Simulation summary

Within LAK, a neutral nitrogen vacancy defect (next to 1 Ta and 5 W) in tantalum tungsten nitride TaW3N4 in C2, no. 5 (24-site supercell) is found to have a density of states N(E) averaged over approximately EF ± 0.4 eV of 0.324 states/eV per atom.

Within r2SCAN+rVV10, a sheet of MoSeTe in Pnma (3 layers) is found to have a calculated energy band gap of 0.00 eV.

MoSiC2 in P63mc was studied in r²SCAN, where its formation energy per atom equals 0.23 eV per atom.

A sheet of BN in P-6m2 (1 layer) was studied in LDA, where its ionisation energy equals 6.12 eV.

Within WC, a two-dimensional (2D) nanosheet of tin magnesium cadmium oxide Sn2MgCdO4 (remark: doubtful: it includes the strain energy of another functional's geometry) is found to have a mixing energy relative to isostructural SnCdO2 and SnMgO2 sheets of 3.199 meV per atom.

Experiment gives InGaZnO4 (phase not stated) a band gap of 3.4 eV. the indium gallium zinc oxide InGaZnO4 in R3m, no. 160 was studied in HSE06@PBE, where its calculated largest spacing between adjacent energy levels near the Fermi level equals 2.850 eV and its calculated energy of the lowest unoccupied state relative to the highest occupied state equals 2.850 eV.

Within GGA-PBE, the Zn3O2S (100) surface in Imm2, no. 44 (5.2 Å thick film) is found to have a surface formation energy of 0.58 J m-2.

the lead zirconium titanium oxide Pb3ZrTi2O9 in P4mm, no. 99 was studied in LDA, where its calculated largest spacing between adjacent energy levels near the Fermi level equals 1.761 eV and its calculated energy of the lowest unoccupied state relative to the highest occupied state equals 1.761 eV.

Within MACE-MPA-0 (machine-learned potential), a neutral nitrogen vacancy defect (next to 1 Ge and 3 Si) in GeSi2N4 in Imma, no. 74 (relative to the pure elements, supercell of 28 atoms) is found to have an energy of formation of 3.92 eV.

Within revPBE, the (100) surface plane of yttrium scandium nitride YSc4N5 in C2/m, no. 12 (18.8 Å thick film) is found to have an EA of 2.96 eV.

Within PBE+D3(BJ), a two-dimensional (2D) nanosheet of ZrHf2Se3Te3 in Cm, no. 8 (2-layer stack) is found to have a cleaving energy of 0.46 J m-2.

Within r²SCAN, the zinc cadmium sulfide Zn2CdS3 in Cmc2_1, no. 36 (remark: doubtful: it includes the strain energy of another functional's geometry) is found to have a formation energy per atom of -0.91 eV per atom.

Within HSE06@PBE, the GaBO2S (010) surface in Ima2, no. 46 (13.5 Å thick film) is found to have an EA of 4.76 eV.

the indium aluminum gallium arsenide In2Al2GaAs5 in C2, no. 5 was studied in GGA-PBEsol, where its formation energy per atom equals -0.31 eV per atom.

Antimony on the germanium site (site 2 of 2) in CdGeAs2 in Amm2, no. 38 (1/8 substitution) was studied in GGA-PBE, where its a equals 8.538 Å, its unit-cell parameter b equals 8.463 Å, its cell parameter along the c axis equals 12.12 Å, its average distance from the impurity site to the 4 nearest atoms equals 2.712 Å and its ΔV/V (per-atom volumes) equals 1.890 %.

Measurements on ThTl3 (Pm-3m) find a = 4.748 Å (L12, 298 K, X-ray powder diffraction) and a density of 13.11 g/cm³ (L12, 298 K, X-ray powder diffraction). Within r²SCAN, ThTl3 in Pm-3m is found to have an a of 4.802 Å, a crystallographic density Dx of 12.67 g/cc, an average nearest-neighbor distance of 3.396 Å and a smallest interatomic separation of 3.396 Å.